Simulation summary

Calculations on At2Lu2Sn (R-3m, No. 166) with hybrid DFT (HSE06) yield a calculated direct gap Eg^dir of 1.07 eV and a calculated band gap in the presence of spin-orbit coupling of 0.00 eV.

With DFT (r2SCAN), we obtain for Ir4MnW3 (I4/mmm, No. 139) a ρλ product along the least favorable axis of 23.0 ×10⁻¹⁶ Ω m².

With r2SCAN+rVV10, we obtain for Bi2Cl9Tl3 (P321, No. 150) a mean Bader atomic volume of thallium of 35.0 Å3, a mean Bader atomic volume of bismuth of 19.7 Å3 and a mean Bader atomic volume of chlorine of 32.6 Å3.

Calculations on ordered Cs0.5Na0.5Ge (P2_1/c, No. 14) with DFT (r2SCAN) yield an energy separation ΔE to the next valence band of 0.00 eV.